lithium gold iodide (LiAuI₄) in P-1, No. 2 by r²SCAN+rVV10 => theoretical density 5.75 g/cm3, energy above the lowest-energy combination of other phases 10 meV/atom, E_coh 2.37 eV per atom
calcium thorium bromide (CaThBr₆) in Pmma, No. 51 by r²SCAN+rVV10 => theoretical density 5.38 g/cm3, energy above the lowest-energy combination of other phases 40 meV/atom, E_coh 4.25 eV per atom
NaRuF6 in R-3 by r2SCAN meta-GGA => theoretical density 3.40 g/cm3, energy above the lowest-energy combination of other phases -145 meV/atom, E_coh 3.91 eV per atom
thorium gold silicide (ThAuSi) in P-6m2, No. 187 by r2SCAN meta-GGA => theoretical density 11.36 g/cm3, energy above the lowest-energy combination of other phases -27 meV/atom, E_coh 5.51 eV per atom, density of states at the Fermi energy 0.76 per eV per atom
Rb2PtCl6 in Fm-3m by r²SCAN+rVV10 => theoretical density 4.06 g/cm3, energy above the lowest-energy combination of other phases -184 meV/atom, E_coh 3.29 eV per atom; vs experimental value: density = 3.94 g/cm³ (290.65 K)
Ta-Os-Cu compound Ta₆Os₃Cu in R3m, No. 160 by DFT (PBE) => theoretical density 17.43 g/cm3, E_coh 7.97 eV per atom, density of states at the Fermi energy 0.43 per eV per atom
Ac₄Te₅S in P2₁/m, No. 11 by r²SCAN+rVV10 => theoretical density 7.35 g/cm3, energy above the lowest-energy combination of other phases 33 meV/atom, E_coh 5.10 eV per atom
cesium sodium tantalum selenide (CsNa₂TaSe₄) in I-42m, No. 121 by r²SCAN+rVV10 => theoretical density 4.33 g/cm3, energy above the lowest-energy combination of other phases 26 meV/atom, E_coh 3.99 eV per atom
Ba-Ca-Bi compound BaCa₂Bi₂ in P-3m1, No. 164 by r2SCAN meta-GGA => theoretical density 5.17 g/cm3, energy above the lowest-energy combination of other phases -54 meV/atom
cesium mercury aluminum telluride (CsHg₂AlTe₄) in I-42d, No. 122 by DFT (PBE) => theoretical density 4.91 g/cm3, energy above the lowest-energy combination of other phases 3 meV/atom, E_coh 2.25 eV per atom
NaMnTe2 in I212121 by r2SCAN meta-GGA => theoretical density 4.35 g/cm3, energy above the lowest-energy combination of other phases 134 meV/atom, E_coh 2.83 eV per atom; vs experimental value: NaMnTe2 (P3m1): density = 4.068 g/cm³ (single crystal, X-ray density, single-crystal X-ray diffraction)
manganese cobalt silicide (MnCoSi) in P-3m1, No. 164 by r²SCAN+rVV10 => theoretical density 7.27 g/cm3, energy above the lowest-energy combination of other phases 77 meV/atom, E_coh 4.82 eV per atom, density of states at the Fermi energy 0.27 per eV per atom